First-principles data

trigonal LiLaTe2 (lithium lanthanum telluride) (P-3m1) was studied in HSE06 hybrid DFT, where its calculated lowest direct bandgap equals 2.164 eV.